DFT results

At the BEEF-vdW level, Hf$_3$ZrTi$_2$Au$_3$Cu$_3$ [Cmm2] shows a ΔH$_f$ of -0.29 eV atom⁻¹.